Crystal, Space group, Case, Method, Remark, Result
"In-Ga-Zn oxide (amorphous, 10:1:1 metal atomic ratio)", -, "O atom (neighbours In at 2.11 Å (which has 5 O), In at 2.20 Å (5 O), In at 2.21 Å (5 O), In at 2.30 Å (4 O); 2.7 Å from the defect) at an O vacancy (charge 0; the missing O was bonded to 4 In; nearest metals In at 1.5 Å, In at 1.9 Å, In at 2.4 Å, In at 2.6 Å and In at 3.7 Å)", r²SCAN with a full core hole, such values missed their lab check; a learned potential made the glass; includes a lasting rearrangement of the glass, O K-edge onset energy relative to that of the same atom in the defect-free cell -0.34 eV; O K-edge XAS spectral centroid relative to that of the same atom in the absence of the defect -0.14 eV
hydroxylated m-HfO2(-111) (2.3 terminal + 2.3 bridging OH nm⁻²), -, "recoil ejection of O from the surface, PKA: O with 3 O–Hf bonds to the surface, depth from topmost atom: 1.75 Å, E_PKA = 10.97 eV, direction: outward normal, cell: 1.31 nm², temperature: 0 K, one trajectory", r²SCAN molecular dynamics, -, increase in potential energy at t = 4.77 fs 1.26 eV; increase in potential energy at t = 10.07 fs 3.95 eV; increase in potential energy at t = 15.37 fs 6.13 eV; increase in potential energy at t = 23.38 fs 7.79 eV; increase in potential energy at t = 32.38 fs 8.58 eV; increase in potential energy at t = 42.88 fs 9.01 eV
reaction Ir(EtCp)(CO)2* → Ir(EtCp)(CO)* + CO* on Ir(111) precovered with 1.9 (EtCp) per nm², -, surface cell area 1.61 nm², RPBE//rev-vdW-DF2, it binds differently on the clean surface, "ΔΔE_TS (covered − clean, each vs. gas phase) 1.87 eV"
an S vacancy with added 2 H near the interface of amorphous HfO2 on monolayer MoS2, -, 1.5 Å into the monolayer MoS2 from interface 1, HISS, one site in one model; the passivant doesn't stay bonded at the defect; its depth differs with its charge; the same calculation in HSE06 missed its lab check, "E_t − E_V (+3/+2, ML MoS2) 0.01 eV"
a-Ti54Al36O10, -, generated by melt quenching, r²SCAN on PBEsol geometries, a learned potential made the glass, approximate fractional Ti character of the projected DOS at ε_F 96 %; approximate fractional Al character of the projected DOS at ε_F 3 %; approximate fractional O character of the projected DOS at ε_F 1 %
zircon-type ZrSiO4, -, "Si vacancy (VSi), net magnetization 1 μB (q = -3), 0 μB (q = -4)", DFT (r2SCAN), "one charge is never the lowest (negative U); other motions may carry the capture; the carrier moves to other atoms on the way, and a lower barrier may exist; such barriers missed their lab check, and real ones can be far lower", "Marcus hole-capture barrier, q = -4 0.11 eV"
wurtzite AlN, P63mc, "Si–vacancy complex (SiAl–VAl), overall spin moment 1 μB when the defect charge is -1, 0 μB when it is -2, metastable arrangement when it is -1", DFT (r2SCAN), such values missed their lab check, "E(q = -1, R_eq of q = -2) − E(q = -1, R_eq of q = -1) 0.52 eV; Huang–Rhys factor on the q = -1 potential energy surface, starting from the q = -2 structure 8.6; accepting-mode phonon energy ħΩ for charge state -1, along the -1/-2 configuration coordinate 47 meV; E(q = -2, R_eq of q = -1) − E(q = -2, R_eq of q = -2) 0.69 eV; Huang–Rhys factor on the q = -2 potential energy surface, starting from the q = -1 structure 11; accepting-mode phonon energy ħΩ for charge state -2, along the -1/-2 configuration coordinate 55 meV"
"AlN (wurtzite), In content 16.7% and Y content 16.7% of cation sites", -, "stress-free, one Al32In8Y8N48 SQS, homogeneous ferroelectric reversal along the path through the layered-hexagonal nonpolar reference", DFT (LDA), not checked against measurements, "transition-state energy for polarization switching, relative to the initial polar state 223.9 meV per formula unit; energy difference between the reversed and initial states at fixed dopant positions 0.1 meV per formula unit; spontaneous polarization P_s (half the switched charge along c) 118.4 μC/cm²"
an O vacancy near the interface of amorphous HfO2 on amorphous Al2O3, -, 5.0 Å into the amorphous Al2O3 from interface 1, DFT (r2SCAN), one site in one model; a metastable level in HSE06; includes a wider rearrangement of the stack; an unsure charge correction; the same calculation in HSE06 missed its lab check, "trap energy E_T − E_V for the +1/0 transition, with respect to the a-HfO2 valence band 2.49 eV"
MgAl2O4 spinel, Fd-3m, Nb on Al's site, DFT (r2SCAN), -, "r_min(Nb–O), charge state q = +1 2.03 Å; niobium displacement from the lattice site in the +1 charge state 0.00 Å; r_min(Nb–O), charge state q = 0 2.10 Å; niobium displacement from the lattice site in the 0 charge state 0.00 Å; r_min(Nb–O), charge state q = -1 2.20 Å; niobium displacement from the lattice site in the -1 charge state 0.01 Å"
diamond-cubic Ge, -, "substitutional Co atom (CoGe), neutral charge state, 1 unpaired electron, defect concentration 1 × 10²⁰ cm⁻³", r²SCAN + T-matrix and Boltzmann transport, this method missed its lab check; leaves out scattering by the defect's spin or reorientation, lattice thermal conductivity at 300 K with defect scattering from the mass difference only 59.6 W/m-K; phonon thermal conductivity at 300 K with defect-induced force-constant changes but no mass difference 33.8 W/m-K
reaction Ni(CH2CHCH2)(Cp)* → Ni(CH2CHCH)(Cp)* + H* on Ni/Si-terminated NiSi(111) precovered with 4.3 I per nm², -, surface cell area 1.16 nm², harmonic transition-state theory on r²SCAN+rVV10//rev-vdW-DF2, "the same calculation in rev-vdW-DF2 missed its lab check on clean surfaces' barriers; the layer rearranges into a higher form than its reference, and a lower one may exist; any barrier to entering the layer is left out; may be too fast, as any rise to the separated fragments isn't counted", "log₁₀ of the reaction probability per gas-surface collision at 300 °C, without blocking by the layer -5.3"
OH-covered a-SiO2 with 4.1 OH sites per nm², -, "reaction (O)2Ta(NMe2)3* + H2O → (O)2Ta(NMe2)2(OH)* + HNMe2 (co-reactant's ligand exchange; following O-H* + Ta(NMe2)5 → O-Ta(NMe2)4* + HNMe2 and then O-H* + O-Ta(NMe2)4* → (O)2Ta(NMe2)3* + HNMe2; the grafted Ta is bonded to two O of the surface), 1.45 nm² supercell", transition-state theory on RPBE//r²SCAN+rVV10, r2SCAN+rVV10 missed its lab check on barriers; a higher saddle may lie on the way; one patch of a glass that a learned potential made, "log10 surface reaction rate constant (s⁻¹, from the adsorbed state, 300 °C) 7.0"
reaction Ni(iPr-dad)2* + O* → Ni(CH3CH(CH3)NCHCHNC(CH3)CH3)(iPr-dad)* + OH* on Ni(111), -, "iPr-dad: 1,4-diisopropyl-1,4-diazabutadiene", harmonic transition-state theory on optB88-vdW//rev-vdW-DF2, the same calculation in rev-vdW-DF2 missed its lab check on barriers, "log₁₀(k_1/s⁻¹), forward step, per site with θ = 1 for each adsorbed reactant, T = 200 °C 3.1; log₁₀(k_1/s⁻¹), forward step, per site with θ = 1 for each adsorbed reactant, T = 300 °C 4.7; log₁₀(k_1/s⁻¹), forward step, per site with θ = 1 for each adsorbed reactant, T = 400 °C 5.9"
interstitially incorporated Ga in amorphous TiN, -, "geometry-optimized from the largest cavities, site average", DFT (r2SCAN), this method missed its lab check; a learned potential made the glass; a lower path may be missing; other atoms move most in some hops; the glass settled further at some sites; single hops understate the barrier to diffusion, lowest single-hop migration barrier 1.64 eV
Sb2Te3, -, "recoil event initiated on the tellurium sublattice, tetradymite structure, 6-fold coordinated by Sb, 140-atom supercell at 0 K, r2SCAN+rVV10 lattice constants, recoil ~3° from [10-10] and 36° from a bond direction, impact parameter 1.9 Å with the Sb atom 2.6 Å ahead, single trajectory at 10.9 eV recoil energy", r²SCAN molecular dynamics, -, potential energy relative to the perfect crystal at 82.1 fs 5.70 eV; potential energy relative to the perfect crystal at 118.16 fs 6.68 eV; potential energy relative to the perfect crystal at 178.16 fs 8.26 eV; potential energy relative to the perfect crystal at 260.66 fs 7.35 eV; potential energy relative to the perfect crystal at 395.59 fs 4.65 eV; potential energy relative to the perfect crystal at 590.59 fs 5.99 eV
"In-Ga-Zn oxide (amorphous, 1:3:6 metal atomic ratio)", -, "Ga atom (bonded to 5 O at 1.85 to 2.03 Å), no defects, quench #5", LAK on r²SCAN geometries, such values missed their lab check; a learned potential made the glass, quadrupole interaction constant C_Q of the ⁷¹Ga nucleus 15.3 MHz
Rh, Fm-3m, "hafnium atoms randomly occupying rhodium lattice sites, concentration of 12.0 per 100 host sites", DFT (PBEsol), -, density ρ 13.1 g/cm3; volumetric strain with respect to the ideal crystal with an equal number of sites (error bar of at least 0.5 percentage points) 5.2 %
Nb, Im-3m, Mn migration by the interstitial mechanism, RPBE on r²SCAN geometries, -, magnetic moment of Mn at the transition state 0 Bohr magnetons
vacuum-separated ZrO2 (-111) slab containing 6 cation layers and constructed from the monoclinic structure (space group P21/c), -, "adsorbate-free, 1 Zn substituted for Zr and 1 O removed per 44 Å² cell, Zn at the film center", r²SCAN+rVV10, not checked against measurements, "average bond-vector distortion on doping, cation layer 1 from the surface, two-face average 0.06 Å; average bond-vector distortion on doping, cation layer 2 from the surface, two-face average 0.15 Å; average bond-vector distortion on doping, cation layer 3 from the surface, two-face average 0.21 Å"
single Co adatom on a (1×1) Ni bilayer on Co(0001), -, -, r²SCAN+rVV10, not checked against measurements; the added element's arrangement is assumed, "E_d (hopping, easiest direction) 0.073 eV"
"In-Ga-Zn oxide (amorphous, 3:1:1 metal atomic ratio)", -, "O atom (bonded to 3 In and 1 Zn; 3.05 Å from the defect) at an O vacancy holding two H (charge +2; as one H on metal and a hydroxyl; the missing O was bonded to 1 In and 2 Ga; nearest metals Ga at 1.9 Å, Ga at 2.2 Å, In at 2.8 Å, In at 3.4 Å and In at 3.5 Å)", DFT (r2SCAN), "not checked against measurements; a learned potential made the glass; without the cell's charged background, about 0.2 eV higher per unit of positive charge; with the core hole its sign may differ", initial-state O 1s binding energy relative to the average for oxygen in the defect-free film 0.13 eV; initial-state ΔBE(O 1s) vs. the same atom without the defect 0.26 eV
"WSSe bilayer sliding from AbA BcB to AbA CaC stacking, lower layer S-W-Se and upper layer Se-W-S from the bottom", -, "biaxially strained by +2%, stacking written from the bottom layer up, anion sites capitalized", r²SCAN+rVV10, not checked against measurements, "γ_DW (shear, Frenkel-Kontorova) 0.858 eV/nm; γ_DW (tensile, Frenkel-Kontorova) 1.368 eV/nm; tensile domain wall width (Frenkel-Kontorova model) 6.96 nm"
MoS2, -, "recoil event initiated on the sulfur sublattice, 2H polytype, coordinated by 3 Mo, 150-atom supercell, T = 0 K, r2SCAN+rVV10 lattice parameters, recoil direction about 3° from [10-10] and 65° from the direction to a bonded neighbor, impact parameter 1.4 Å with the Mo atom 3.7 Å ahead", r²SCAN molecular dynamics, not checked against measurements, E_d (any lasting lattice damage) 15.0 eV; displacement threshold energy E_d for creating a Frenkel pair of any atom 15.0 eV